Calculated properties

[transition-state theory on rev-vdW-DF2//r2SCAN+rVV10] bare TiN(100) surface, bis(cyclopentadienyl)ruthenium adsorbed on a full inhibitor layer of butanethiol (bound by BuSH → C4H9S* + ½ H2; 5.6 per nm²), less one molecule per cell,, 1.78 nm² cell, gas at 10 Pa (remark: not checked against measurements; the reference layer relaxed to a lower form; with estimated vibrations): base-10 logarithm of the equilibrium fractional coverage of the intact adsorbate at 250 °C, without reactions = -8.7
[r2SCAN-D4//ωB97X-D3(BJ)] the gas-phase dissociative ionization e⁻ + CFCl2I → CFCl2⁺ + I + 2 e⁻: thermochemical threshold Eth(0 K) = 9.92 eV
[DFT-r2SCAN] amorphous InZnO_x (In/Zn = 1/5), Zn atom (bonded to 5 O; 3.90 Å from the defect) at an O vacancy (charge +2; the missing O was bonded to 2 In and 2 Zn; nearest metals In at 1.8 Å, Zn at 2.2 Å, Zn at 2.5 Å, In at 2.9 Å and Zn at 3.2 Å) (remark: not checked against measurements; a learned potential made the glass; without the cell's charged background, about 0.2 eV higher per unit of positive charge; with the core hole its sign may differ): initial-state zinc 1s core-electron binding energy minus its mean value in the film without defects = -0.24 eV, initial-state zinc 1s core-electron binding energy minus that of the same atom without the defect = -0.03 eV
[RPBE] copper dialuminide (space group No. 140), substitutional C (C_Al) in the off-centre configuration (remark: not checked against measurements): formation energy above that of the most favorable C site, at the Cu-rich extreme where the formation energy of a native defect falls to zero = 1.01 eV, formation energy above that of the most favorable C site, at the Al-rich extreme where the formation energy of a native defect falls to zero = 1.38 eV, relative formation energy of C (most stable site = 0) at chemical potentials midway between the two limits = 1.20 eV